With r2SCAN, we obtain for a neutral Ge vacancy in Si4GeSn3 (P3m1) (32-atom cell) a mean density of states in a window of roughly ±0.4 eV centred on EF of 0.185 states/eV per atom.